Calculated properties

According to GGA-PBE, Cs2SiTe3 (space group No. 12) has an atomic volume of 55.4 Å³/atom.